individual Fe atom on the (0001) surface of Hf | DFT-PBEsol (remark: the adatom is metastable, as it's lower once it enters or rearranges the surface; functionals disagree on its spin) | nearest-neighbor Hf distance at the lowest-energy site: 2.39 angstrom | height h at the preferred adsorption site, above the top atom of the clean surface: 1.61 angstrom | absolute Hirshfeld spin moment of the adatom at its most stable site: 0.00 μB